First-principles data

When a Si atom (bonded to 2 O at 1.65 to 1.68 Å, 1 C at 1.88 Å and 1 Si at 2.37 Å; 1.5 Å from the defect's centre; 0.7 Å into the amorphous SiO2 from the interface) at an O vacancy (charge -2; 2.0 Å into the amorphous SiO2 from the interface) in a stack of SiO2 layer on the 4H-SiC(11-20) surface is calculated with HSE06 ΔSCF (remark: atoms' shifts narrowly missed their lab check; one small model of the interface; its carriers may lie in a trap of the stack's own; the defect has rebonded away from its first site; the frozen core made Si's shifts 12% too large in test molecules), the defect-induced shift in the Si 2p binding energy of the same atom is -1.72 eV.
When the complexation reaction [Ti(H2O)6]³⁺ + C3H2O4²⁻ = [Ti(C3H2O4)(H2O)4]⁺ + 2 H2O in water (ligand, in any protonation state: malonate) is calculated with ωB97M-V/C-PCM//B3LYP-D4 with no outer waters (remark: the same calculation in ωB97M-V/SMD missed its lab check), the log K for binding at 25 °C is 37.4.
We ran PBEsol (partly with r2SCAN force constants) + T-matrix and Boltzmann transport on magnesium at the hafnium position in m-hafnium dioxide (defect charge +1, spin moment 1 μ_B, 1×10²⁰ defects per cm³, phonon-electron scattering not included) (remark: the same calculation in r2SCAN missed its lab check on dopants that give free carriers; the defect's scattering is probably a little low; leaves out scattering by the defect's spin or reorientation; the host's anharmonic force constants fit less well than usual; rough, as a distortion around the defect is nearly unstable) and found that its average rate of phonon scattering by defects at 1.5 THz from bond-stiffness changes alone is 170 ns⁻¹, its average rate of phonon scattering by defects at 2 THz from bond-stiffness changes alone is 130 ns⁻¹, its average rate of phonon scattering by defects at 3 THz from bond-stiffness changes alone is 100 ns⁻¹, its average rate of phonon scattering by defects at 4 THz from bond-stiffness changes alone is 98 ns⁻¹, its average rate of phonon scattering by defects at 6 THz from bond-stiffness changes alone is 130 ns⁻¹ and its average rate of phonon scattering by defects at 8 THz from bond-stiffness changes alone is 130 ns⁻¹.
We ran HSE06 on r2SCAN geometries on substitutionally I-doped w-CdSe (P6_3mc), I on 6.25% of the Se sites, 1.1×10²¹ cm⁻³ (periodic doping, neutral charge state, lattice vectors held at pristine r2SCAN+rVV10 values, SOC off) (remark: not checked against measurements) and found that its penetration of the Fermi level into the rigid conduction band of the undoped host filled with as many electrons is 1.535 eV and its Fermi-level DOS of the undoped crystal in the rigid-band approximation (RBA) at the same electron density n is 2e+21 per eV per cm³.
When B-substituted rutile TiO2 with interstitial hydrogen (16-f.u. supercell, 1 B_Ti, 1 H_i) (lowest-energy config. found, stress = 0, SG P1, ideal rutile axes, a ≤ b) is calculated with r2SCAN+rVV10 (remark: not checked against measurements; the rutile cell can't hold a distortion that may lower it; undoped rutile TiO2 comes out much too soft; includes local shifts around the defects), the average Ti polar off-centering along a is 0.004 Å, the b component of the average Ti polar displacement is 0.035 Å and the mean polar displacement Δ_Ti along c is 0.023 Å.
We ran r2SCAN on HSE06 geometries on Y on Al's site next to a vacancy of N in wurtzite AlN (P63mc) (charge -2, spin 1/2, about Cs symmetry, nucleus: Al with 3 N at 1.93 to 1.99 Å, 2.84 Å from the atom with the most spin, mean of 2 alike) (remark: the isotropic part lacks core polarization) and found that its ²⁷Al isotropic hyperfine coupling constant is 309 MHz and its ²⁷Al dipolar hyperfine coupling b (A_∥ = a_iso + 2b) is 17.1 MHz.
When an O atom (bonded to 2 In and 1 Ga; 2.96 Å from the defect) at an O vacancy with one H 3.5 Å away (charge -1; as H on metal; the missing O was bonded to 3 In and 1 Zn; the metals nearest to the vacant site are Zn at 1.5 Å, Zn at 1.7 Å, Zn at 1.8 Å, Zn at 2.4 Å and Zn at 3.2 Å) in InGaZnO4 with an amorphous structure is calculated with r2SCAN meta-GGA (remark: such values missed their lab check; a learned potential made the glass; metals trap two of the electrons, and in HSE06 such forms are almost never as stable as charge +1; includes a lasting rearrangement of the glass), the ¹⁷O quadrupolar coupling constant C_Q is 3.20 MHz and the electric-field-gradient (EFG) asymmetry η is 0.20.
We ran r2SCAN meta-GGA on niobium mononitride (Fm-3m) (under equibiaxial tensile strain in the (110) plane, relaxed along the normal) (remark: in r2SCAN the structure is unstable, or nearly so, even before it's strained) and found that its volume strain ε_V at 32% in-plane biaxial strain is 47.3 %.